First-principles data

PtCaGe in P213, (001) slab, t_film = 6.4 Å
functional: DFT (r2SCAN)
surface energy: 1.15 J/m²

CuPt3 in R-3m, (11-20) slab, t_film = 4.1 Å
functional: DFT (PBEsol)
electronic DOS in a window of about ±0.2 eV centered on the Fermi energy: 2.048 states/eV per atom

Ru5Nb2Ta in Pbam, (100) slab, t_film = 10.8 Å
functional: hybrid DFT (HSE06)
E_vac − E_F: 4.04 eV

AgSbS in Pnma, P substituting for S, 1 in 8
functional: PBEsol+D3(BJ)
remark: doubtful: it includes the strain energy of another functional's geometry
substitutional energy: 1.16 eV

Zn2BaSb2, (100)-cut slab, thickness ≈ 13 Å, indices referred to the ordered cell, Cd substituted for the outermost Zn
functional: optB88-vdW
E_vac − E_F: 3.93 eV

Au3Mg2Ca3 in P63/mcm
functional: AM05
electronic DOS in a window of about ±0.4 eV centered on the Fermi energy: 0.542 states/eV per atom

AuSn in Pm-3m, (110) slab, t_film = 14.8 Å
functional: DFT (PBEsol)
electronic DOS in a window of about ±0.2 eV centered on the Fermi energy: 0.444 states/eV per atom

Al2CoRh in Fm-3m, (110) slab, t_film = 4.1 Å
functional: hybrid DFT (HSE06)
electronic DOS in a window of about ±0.2 eV centered on the Fermi energy: 0.455 states/eV per atom